Simulation summary

Compound, Symmetry, Theory, Result
Tl3Bi2SbTe6, No. 12, r2SCAN+rVV10, hole effective mass at 3° from the normal to the ab plane 0.25 m₀; hole effective mass perpendicular to that direction 0.12 m₀
RbPuI4, C2/m, r2SCAN+rVV10, hole mass along the b-axis 9.1 m₀; hole eff. mass (16° from [101]) 40 m₀